First-principles data

At the r²SCAN level, the (2-10) surface of NaAg7Ga8Se8S8 (P1) shows a surface energy σ of 0.40 J/m^2.
According to r²SCAN, Pt3Cd (211) (No. 221) has a surface energy σ of 1.59 J/m^2.
At the r²SCAN+rVV10 level, AgGaGe2Se6 (11-1) (No. 9) (a different cut) (remark: may be polar) shows a surface energy σ of 0.43 J/m^2.
According to r²SCAN, Ti2NbPd (110) (No. 225) has a surface energy σ of 2.02 J/m^2.